- MoCr4In in F-43m: PBEsol+DMFT largest lasting moment of a d shell in the paramagnet 0.196 μB, largest instantaneous moment of a d shell 1.984 μB, mass enhancement of the quasiparticles 1.272
- ordered FeIn0.2Al0.8 in P4/mmm: PBEsol+DMFT largest lasting moment of a d shell in the paramagnet 1.440 μB, largest instantaneous moment of a d shell 2.090 μB, mass enhancement of the quasiparticles 2.533
- ReNiSn in F-43m: PBEsol+DMFT largest lasting moment of a d shell in the paramagnet 0.124 μB, largest instantaneous moment of a d shell 1.023 μB, mass enhancement of the quasiparticles 1.081
- CsCl-type FeSi: PBEsol+DMFT largest lasting moment of a d shell in the paramagnet 0.093 μB, largest instantaneous moment of a d shell 1.553 μB, mass enhancement of the quasiparticles 1.307